Simulation summary

Compound, Functional, B-O bond length to the leaving ligand in the reactant [angstrom], Summed Wiberg-Mayer bond order to the departing ligand, Relaxed force constant of the bond that breaks [N/m], Total Bader charge of the departing ligand in the reactant complex [e], "Vertical bond dissociation energy, electronic energy only [kJ/mol]"
the gas-phase reaction BMe2(OMe) → BMe2 + OMe, PBE0-D3(BJ), 1.361, 1.20, 617, -0.79, 577
gas-phase reaction B(NMe2)2(OH) → B(NMe2)2 + OH, PBE0-D3(BJ), 1.388, 1.05, 541, -0.81, 592